Crystal  Space group  Method  Result
cubic Fe6MgSc12  Im-3, #204  r2SCAN meta-GGA  electric field gradient Vzz at Sc -2.63 ×10²¹ V/m²; Sc-site field-gradient asymmetry parameter 0.11; unsigned quadrupole coupling constant (QCC) of Sc 14.0 MHz; highest NQR transition frequency for Sc 3.00 MHz; electric field gradient Vzz at Mg 0.00 ×10²¹ V/m²; electric field gradient Vzz at Fe -4.24 ×10²¹ V/m²
tetragonal CoFeLaGe2  I-4m2, #119  r2SCAN meta-GGA  electric field gradient Vzz at La -4.84 ×10²¹ V/m²; La-site field-gradient asymmetry parameter 0.07; unsigned quadrupole coupling constant (QCC) of La 24.1 MHz; highest NQR transition frequency for La 5.17 MHz; electric field gradient Vzz at Fe 2.37 ×10²¹ V/m²; Fe-site field-gradient asymmetry parameter 0.01
rhombohedral Cu2PdBa  R3m, #160  r2SCAN meta-GGA  electric field gradient Vzz at Ba -15.0 ×10²¹ V/m²; Ba-site field-gradient asymmetry parameter 0.00; unsigned quadrupole coupling constant (QCC) of Ba 85.5 MHz; highest NQR transition frequency for Ba 42.7 MHz; electric field gradient Vzz at Pd 11.3 ×10²¹ V/m²; Pd-site field-gradient asymmetry parameter 0.00
tetragonal NiMnYSi2  I-4m2, #119  r2SCAN meta-GGA  electric field gradient Vzz at Ni 1.47 ×10²¹ V/m²; Ni-site field-gradient asymmetry parameter 0.00; unsigned quadrupole coupling constant (QCC) of Ni 5.75 MHz; highest NQR transition frequency for Ni 2.87 MHz; electric field gradient Vzz at Si -2.19 ×10²¹ V/m²; Si-site field-gradient asymmetry parameter 0.75
orthorhombic RhPSe  Pmn21, #31  r2SCAN meta-GGA  electric field gradient Vzz at Rh 1.33 ×10²¹ V/m²; Rh-site field-gradient asymmetry parameter 0.44; electric field gradient Vzz at P 9.62 ×10²¹ V/m²; P-site field-gradient asymmetry parameter 0.07; electric field gradient Vzz at Se 19.9 ×10²¹ V/m²; Se-site field-gradient asymmetry parameter 0.87
tetragonal Si2BAs  I-42d, #122  r2SCAN meta-GGA  electric field gradient Vzz at Si -7.20 ×10²¹ V/m²; Si-site field-gradient asymmetry parameter 0.55; electric field gradient Vzz at B 0.051 ×10²¹ V/m²; B-site field-gradient asymmetry parameter 0.00; unsigned quadrupole coupling constant (QCC) of B 0.050 MHz; highest NQR transition frequency for B 0.025 MHz
ZrPd6Zn  P4/mmm  r2SCAN meta-GGA  electric field gradient Vzz at Zr -1.01 ×10²¹ V/m²; Zr-site field-gradient asymmetry parameter 0.00; unsigned quadrupole coupling constant (QCC) of Zr 4.28 MHz; highest NQR transition frequency for Zr 1.28 MHz; electric field gradient Vzz at Zn 0.26 ×10²¹ V/m²; Zn-site field-gradient asymmetry parameter 0.00
hexagonal Fe3Cr3SiAs2  P-62m, #189  r2SCAN meta-GGA  electric field gradient Vzz at Si -0.79 ×10²¹ V/m²; Si-site field-gradient asymmetry parameter 0.07; electric field gradient Vzz at As 2.56 ×10²¹ V/m²; As-site field-gradient asymmetry parameter 0.49; unsigned quadrupole coupling constant (QCC) of As 19.2 MHz; highest NQR transition frequency for As 9.99 MHz
cubic YbTlFr2F6  Fm-3m, #225  r2SCAN meta-GGA  electric field gradient Vzz at Fr 0.43 ×10²¹ V/m²; Fr-site field-gradient asymmetry parameter 0.00; electric field gradient Vzz at Tl -0.64 ×10²¹ V/m²; Tl-site field-gradient asymmetry parameter 0.00; electric field gradient Vzz at F 1.73 ×10²¹ V/m²; F-site field-gradient asymmetry parameter 0.12
AlCr2B2 MAB phase  -  r2SCAN meta-GGA  electric field gradient Vzz at Cr -1.64 ×10²¹ V/m²; Cr-site field-gradient asymmetry parameter 0.77; unsigned quadrupole coupling constant (QCC) of Cr 5.94 MHz; highest NQR transition frequency for Cr 3.25 MHz; electric field gradient Vzz at Al -0.75 ×10²¹ V/m²; Al-site field-gradient asymmetry parameter 0.41
monoclinic Ga7BN8  Cm, #8  r2SCAN meta-GGA  electric field gradient Vzz at B -0.27 ×10²¹ V/m²; B-site field-gradient asymmetry parameter 0.49; unsigned quadrupole coupling constant (QCC) of B 0.264 MHz; highest NQR transition frequency for B 0.137 MHz
monoclinic UCu2Ca2S5  C2/m, #12  r2SCAN meta-GGA  electric field gradient Vzz at Ca 2.15 ×10²¹ V/m²; Ca-site field-gradient asymmetry parameter 0.75; unsigned quadrupole coupling constant (QCC) of Ca 2.12 MHz; highest NQR transition frequency for Ca 0.428 MHz; electric field gradient Vzz at Cu 2.14 ×10²¹ V/m²; Cu-site field-gradient asymmetry parameter 0.22